r2SCAN+SOC run on BaCaAu2Zn2 [P-3m1] finished: theoretical VBM–CBM gap = 0.0 eV
r²SCAN run on MgB2GeN4 [I-42m], +2.4% uniaxial deformation along [100] finished: strain-induced change in total energy = 4.037 meV per atom, axial stress under uniaxial loading (tensile positive) = 6.500 GPa
LDA run on Zr3Ir2PdAl3 [P-62m] finished: density of states within about 0.2 eV of the Fermi energy = 0.457 states/eV per atom
LAK run on AgTaCl6 [R-3], at 1 GPa finished: theoretical VBM–CBM gap = 2.4 eV